## Pt₃Sn₂Ge₂ (C2/m), 119Sn Mössbauer effect
r2SCAN results
isomer shift against CaSnO3 or SnO2 (Sn): 2.07 mm/s
quadrupole splitting (Sn): 0.72 mm/s
field gradient Vzz (Sn): -8.43 ×10²¹ V/m²
field gradient's asymmetry (Sn): 0.41

## Li3ScSe3 (R-3)
r²SCAN with spin–orbit coupling results
valence spin splitting: 0.00 meV
valence spin splitting coefficient α: 0.00 eV Å
conduction spin splitting: 0.00 meV
conduction spin splitting coefficient α: 0.00 eV Å

## Ba₃MgIr₂O₉ (P6₃/mmc), 193Ir Mössbauer effect
r2SCAN results
isomer shift against Ir metal (Ir): -0.04 mm/s

## Ti₂NbC (R3̄m)
r2SCAN results
quadrupole coupling size (Nb): 15.4 MHz
highest NQR line (Nb): 2.57 MHz
field gradient Vzz (C): 0.11 ×10²¹ V/m²
field gradient's asymmetry (C): 0.00